Computed values

Formula & Symmetry & Method & Rigidity modulus [GPa] & Young's modulus [GPa] \\
\hline
Sc4HgS2 & Cmcm & DFT-r2SCAN & 46 & 118 \\
Ni2 Si3 & P6$_3$/mmc, no. 194 & DFT (LDA) & 73 & 193 \\
C1 Ta2 Zr1 & Cmmm, no. 65 & DFT-r2SCAN & 57 & 156 \\
Ca1 Ge2 Ni2 & I4/mmm, no. 139 & DFT-r2SCAN & 45 & 116 \\
Ga2GeO5 & Cmcm & DFT-r2SCAN & 81 & 215 \\
LiZnAsO4 & R3 & r2SCAN+rVV10 & 26 & 71 \\
Hf5 N2 & C2/c, no. 15 & r2SCAN+rVV10 & 90 & 232 \\
Cd2 S4 Si1 & I$\bar{4}$, no. 82 & r2SCAN+rVV10 & 21 & 53 \\